DFT results

We ran r2SCAN + T-matrix and Boltzmann transport on Ba on C's site in 4H-SiC in P63mc (4H polytype, hexagonal (h) C site, charge +2, 2 unpaired electrons, no free-carrier scattering, 1e20 defects/cm³, averaged over directions) (remark: this method missed its lab check on dopants that give free carriers; leaves out scattering by the defect's spin or reorientation) and found that its LTC at 300 K with the defect modelled solely by its mass difference ΔM is 148 W/mK.

When Ni at an interstitial site in corundum-type gallium(III) oxide (charge +2, 2 unpaired electrons, no free-carrier scattering, 1e20 defects/cm³, averaged over directions) is calculated with PBEsol (partly with r2SCAN force constants) + T-matrix and Boltzmann transport (remark: the same calculation in r2SCAN missed its lab check on dopants that give free carriers; the defect's scattering is probably a little low; leaves out scattering by the defect's spin or reorientation), the lattice thermal conductivity κ_L at 300 K with the defect modeled as a massless force-constant perturbation is 12.5 W/mK.